r²SCAN on r²SCAN+rVV10 geometries run on pristine monoclinic HfO2(001), surface Hf atom (bonded to 4 O, and to 2 F of the adsorbate; 0.8 Å below the adsorbate-free surface's top heavy atom) beside intact adsorbed SiF4, at a coverage of 0.95/nm² (remark: the surface is metastable, as it has a lower form; at best metastable, as a reacted form is lower; a bond of the surface opens) finished: ground-state partial charge on Hf from Bader analysis = 2.57 e, Bader charge of Hf with the core hole (hole charge included) = 2.74 e